DFT results

N2SiZn (R3m)
functional: DFT (PBE)
m_h* (harmonic average over directions): 0.606 m_e

AlPS4 (I-4)
functional: DFT (PBEsol)
m_h* (harmonic average over directions): 0.888 m_e
Hill-averaged shear modulus G_H: 16.39 GPa
Hill-averaged Young's modulus: 40.19 GPa
elastic stiffness coefficient c11: 45.97 GPa
elastic stiffness coefficient c12: 1.11 GPa